With ωB97X-D3(BJ), we obtain for gaseous HfHF3⁻ (doublet, anion of: trifluorohydridohafnium) a θ_max(F–Hf–H) of 130 degrees.